Within HISS, V_O + 2 F near the a-HfO2/a-In3GaZn2O8 interface (0.5 Å into the amorphous In3GaZn2O8 from interface 1) (remark: one site in one model; a lower structure may be missing; not checked against measurements) is found to have an energy released on binding 2 free F atoms, for EF = E_VBM of amorphous In3GaZn2O8 of 5.28 eV and an E_bind(2 F) referenced to free atoms, positive for binding, at EF = midgap of a-In3GaZn2O8 of 8.47 eV. Within r2SCAN, V_O + 2 F near the amorphous SiO2/amorphous InGaZnO4 interface, model 2 (0.5 Å into the amorphous InGaZnO4 from interface 2) (remark: one site in one model; the defect moves or rebonds away from this site; a lower structure may be missing; not checked against measurements) is found to have an energy released on binding 2 free F atoms, for EF = E_VBM of amorphous InGaZnO4 of 6.10 eV, an E_bind(2 F) referenced to free atoms, positive for binding, at EF = midgap of a-InGaZnO4 of 7.61 eV and an Eb relative to 2 free F atoms (positive if bound), EF at the CBM of a-InGaZnO4 of 9.12 eV. Within HSE06, V_O + 2 F near the a-HfO2/a-InGa3Zn2O8 interface (0.1 Å into the amorphous HfO2 from interface 2) (remark: one site in one model; the defect moves or rebonds away from this site; a lower structure may be missing; not checked against measurements) is found to have an E_bind(2 F) referenced to free atoms, positive for binding, at EF = midgap of a-InGa3Zn2O8 of 5.56 eV and an Eb relative to 2 free F atoms (positive if bound), EF at the CBM of a-InGa3Zn2O8 of 8.42 eV. Within HSE06, O-deficient site (V_O) with 2 F added, close to the monoclinic HfO2(001)/a-SiO2 interface (0.2 Å into the monoclinic HfO2 from interface 1) (remark: one site in one model; the defect moves or rebonds away from this site; includes a wider rearrangement of the stack; not checked against measurements) is found to have a binding energy (positive if bound) relative to 2 free F atoms (Fermi level at the VBM of monoclinic HfO2) of 1.91 eV and a binding energy (positive if bound) relative to 2 free F atoms (Fermi level at mid-gap of monoclinic HfO2) of 7.59 eV. Within HSE06, V_O + 2 F near the a-Al2O3/a-InGaZnO4 interface (2.5 Å into the amorphous InGaZnO4 from interface 2) (remark: one site in one model; not checked against measurements) is found to have a total energy gain from adding 2 free F atoms, charge state 0 throughout of 8.64 eV and an Eb relative to 2 free F atoms (positive if bound), EF at the CBM of a-InGaZnO4 of 8.64 eV. Within HSE06, V_O + 2 F near the a-Al2O3/a-In3GaZn2O8 interface (5.2 Å into the amorphous Al2O3 from interface 1) (remark: one site in one model; not checked against measurements) is found to have a total energy gain from adding 2 free F atoms, charge state 0 throughout of 11.88 eV. an N vacancy with added 2 F near the interface of Al2O3 on GaN(0001) (1.5 Å into the GaN from interface 1, the Ga face, (0001), of GaN against Al2O3) was studied in HSE06 (remark: one site in one model; the defect moves or rebonds away from this site; includes a wider rearrangement of the stack; not checked against measurements), where its total energy gain from adding 2 free F atoms, charge state +1 throughout equals 8.25 eV, its binding energy (positive if bound) relative to 2 free F atoms (Fermi level at the VBM of GaN) equals 5.28 eV, its binding energy (positive if bound) relative to 2 free F atoms (Fermi level at mid-gap of GaN) equals 8.25 eV and its binding energy (positive if bound) relative to 2 free F atoms (Fermi level at the CBM of GaN) equals 8.25 eV. Within HSE06, V_O + 2 F near the a-HfO2/a-In2O3 interface (2.0 Å into the amorphous HfO2 from interface 1) (remark: one site in one model; not checked against measurements) is found to have a total energy gain from adding 2 free F atoms, charge state 0 throughout of 10.62 eV. a regular Si-Si bond with added 2 F near the interface of SiO2 on Si(001) (model 2) (1.9 Å into the Si from interface 1) was studied in r2SCAN (remark: one site in one model; not checked against measurements), where its total energy gain from adding 2 free F atoms, charge state +2 throughout equals 9.31 eV, its total energy gain from adding 2 free F atoms, charge state 0 throughout equals 9.94 eV, its binding energy (positive if bound) relative to 2 free F atoms (Fermi level at the VBM of Si) equals 9.94 eV, its binding energy (positive if bound) relative to 2 free F atoms (Fermi level at mid-gap of Si) equals 9.94 eV and its binding energy (positive if bound) relative to 2 free F atoms (Fermi level at the CBM of Si) equals 9.94 eV. V_O + 2 F near the a-HfO2/a-InGaZnO4 interface (6.3 Å into the amorphous InGaZnO4 from interface 1) was studied in HSE06 (remark: one site in one model; a nearby site is lower; a lower state of another sort isn't counted; a lower structure may be missing; not checked against measurements), where its energy released on binding 2 free F atoms, for EF = E_VBM of amorphous InGaZnO4 equals 3.83 eV and its E_bind(2 F) referenced to free atoms, positive for binding, at EF = midgap of a-InGaZnO4 equals 6.46 eV. V_O + 2 F near the a-HfO2/a-InGaZn4O7 interface (2.7 Å into the amorphous InGaZn4O7 from interface 1) was studied in HSE06 (remark: one site in one model; includes a wider rearrangement of the stack; not checked against measurements), where its total energy gain from adding 2 free F atoms, charge state 0 throughout equals 9.66 eV. an O vacancy with added 2 F near the interface of amorphous Al2O3 on β-Ga2O3(-201) (1.1 Å into the amorphous Al2O3 from interface 1) was studied in HSE06 (remark: one site in one model; not checked against measurements), where its total energy gain from adding 2 free F atoms, charge state 0 throughout equals 11.10 eV and its binding energy (positive if bound) relative to 2 free F atoms (Fermi level at the CBM of β-Ga2O3) equals 11.10 eV.